Simulation summary

Crystal & Case & Method & Result \\
\hline
HCHO/Rh(111), clean surface & not dissociated, surface concentration 1.01E14 cm-2 & vdW-DF2 & shortest C(adsorbate)-Rh(surface) bond length 2.14 Å \\
CH$_3$NC(CH$_3$)NCH adsorbed on the Al/Rh termination of RhAl(110) & - & rev-vdW-DF2 & shortest adsorbate-to-substrate C–Rh bond distance 2.04 Å; shortest adsorbate-to-substrate N–Al bond distance 2.03 Å; shortest adsorbate-to-substrate N–Rh bond distance 2.20 Å; longest intra-adsorbate C-N bond length 1.46 Å; r(C–C) within the adsorbate 1.49 Å \\
HCN on MnP-type RhSi(011), Si-terminated, in the b < a < c axis setting & - & rev-vdW-DF2 & shortest adsorbate-to-substrate C–Rh bond distance 2.07 Å; shortest adsorbate-to-substrate C–Si bond distance 2.34 Å; shortest adsorbate-to-substrate N–Si bond distance 1.80 Å; C–H bond distance in the adsorbate 1.10 Å; C–N bond distance in the adsorbate 1.26 Å \\